First-principles data

Compound  System  Functional  Remark  Result
Si(100)-(2×1):H with H–Si–Si–H dimers  C atom (in C9H17N2Zr; bonded to 3 H and N; one of 4 alike) of the adsorbed product of the step Si-H* + ZrCp(NMe2)3 → Si-Zr(C5H5)(NMe2)2* + HNMe2, adsorption density 0.85 nm⁻²  r2SCAN on r2SCAN+rVV10 geometries  the product may have lower forms  Bader atomic charge q(C) in the electronic ground state 0.37 e; atoms-in-molecules (AIM) charge on C with the core vacancy present and its charge counted -0.75 e; Bader electrons gained by the adsorbate upon core-hole creation (overestimates the charge transfer) 0.15; initial-state C 1s CLS range over like atoms (max − min) 0.41 eV
(101)-oriented α-cristobalite SiO2 with a single-silanol surface concentration of 4.9 × 10¹⁴ cm⁻²  C atom (in C12H21O5Ti; bonded to 3 C and Ti; C-C 1.38 to 1.52 Å, C-Ti 2.65 Å; one of 2 alike) of the adsorbed product of the step O-Ti(C5Me5)(OMe)2* + O3 → O-Ti(OMe)2(C5Me5O3)* (earlier: Ti(C5Me5)(OMe)3 binds at O-H and loses OMe as MeOH), adsorption density 0.61 nm⁻²  r2SCAN on r2SCAN+rVV10 geometries  the product may have lower forms  Bader atomic charge q(C) in the electronic ground state -0.12 e; atoms-in-molecules (AIM) charge on C with the core vacancy present and its charge counted -1.21 e; Bader electrons gained by the adsorbate upon core-hole creation (overestimates the charge transfer) 0.12; initial-state C 1s CLS range over like atoms (max − min) 0.34 eV
pristine Pt(111)  C atom (in C11H10Co2O5; bonded to 2 C and 2 Co) of the adsorbed product of the step CCTBA → CO* + C11H10Co2O5* (CCTBA dissociates at its Co-C bond), adsorption density 0.94 nm⁻²  r2SCAN on r2SCAN+rVV10 geometries  the program warned about the relaxation's electronic state; the product may have lower forms  Bader atomic charge q(C) in the electronic ground state -0.23 e; atoms-in-molecules (AIM) charge on C with the core vacancy present and its charge counted -1.14 e; Bader electrons gained by the adsorbate upon core-hole creation (overestimates the charge transfer) 0.96
F-terminated amorphous HfO2 (6.7 F nm⁻²)  C atom (bonded to 2 O and C) of intact adsorbed acetic acid, adsorption density 0.84 nm⁻²  r2SCAN on r2SCAN+rVV10 geometries  one small patch, and a learned potential made the glass; the surface is metastable, as it has a lower form; at best metastable, as a reacted form is lower; a bond of the surface opens; less sure, as electrons probably drifted into a level that the hole pulls down  atoms-in-molecules (AIM) charge on C with the core vacancy present and its charge counted 0.45 e; Bader electrons gained by the adsorbate upon core-hole creation (overestimates the charge transfer) 0.39